MACE-MPA-0 (machine-learned potential) gives monoclinic Ge₂O₈SiSn [Pm] an energy of formation of -2.0 eV/atom. PBE gives the (10-10) face of rhombohedral C₂TiV [R-3m] (4.3 Å thin film) a surface energy of 3.8 J/m2. PBEsol predicts that a (0001) film of Ag2In3 (about 12 Å thick, with Al for the outermost In) has a mean distance to the nearest neighbour of 2.794 Å, a height between the outermost atoms of 9.210 Å and a distance from a replaced site to the nearest atom of the rest of the film of 2.728 Å. r2SCAN gives orthorhombic lithium cuprate (Li₂CuO₂) [Immm] a density of states within about 0.2 eV of the Fermi level of 0.605 states/eV per atom. PBE0@PBE gives the (110) face of tetragonal HZO (HfZrO₄) [I4₁/a] (7.1 Å thin film) a theoretical band gap of 6.3 eV. PBE gives the (100) face of tetragonal Al₄CuRh [I422] (9.0 Å thin film) a work function of 4.4 eV. PW91 predicts that hexagonal PbSe₃V [P6₃/mmc] (remark: doubtful: it includes the strain energy of another functional's geometry) has an energy of formation of -0.4 eV/atom. B3LYP predicts that monoclinic hafnium titanate (HfTiO₄) [C2/m] has a theoretical band gap of 5.0 eV. Experimentally, HfTiO4 (orthorhombic, Pbcn) has an optical gap of 3.42 eV (nanostructure, nanocrystalline sputtered film, allowed indirect transition, optical transmission). PBEsol gives a Fᵢ× center in cubic cuprous oxide (Cu₂O) [Pn-3m] (O-rich environment, 24 atoms per supercell) a defect formation energy of -1.7 eV. r2SCAN predicts that the (11-20) face of rhombohedral alumina (Al₂O₃) [R3m] (7.5 Å thin film) has a surface energy of 1.7 J/m2. Experiment gives Al2O3 (phase not stated) a mean surface energy of 0.905 J/m² (face). PBE gives a 2D sheet of orthorhombic MoO₆W [Amm2] (2-layer slab) (remark: doubtful) a work function of 8.0 eV. LDA predicts that a sheet of alpha-SnO [P4/nmm] (1 layer) (remark: doubtful: it includes the strain energy of another functional's geometry) has an energy of formation of -1.4 eV/atom. PBE+D3(BJ) predicts that a 2D sheet of 2H-tantalum disulfide (4-layer slab) has a mean distance to the nearest neighbour of 2.468 Å, a height between the outermost atoms of 21.19 Å and a mean spacing of the layers of 6.016 Å. LDA gives a Sc(Ru)× center in rhombohedral RuSc [R-3m] ((111) biaxial strain ε = +2%, 32-atom cell, Sc-rich limit) (remark: doubtful: it includes the strain energy of another functional's geometry) a defect formation energy of -1.0 eV. PBEsol predicts that a (001)-oriented slab of GeO₄Sn (t_film ≈ 8 Å, surface ∥ parent {101}_tet, Te replacing the outermost O) has a mean distance to the nearest neighbour of 2.131 Å, a height between the outermost atoms of 12.27 Å and a distance from a replaced site to the nearest atom of the rest of the film of 3.585 Å. PBEsol gives Sn substituting for Sb in In2PSb [R3m] (1 in 7) a density of states within about 0.4 eV of the Fermi level of 0.149 states/eV per atom.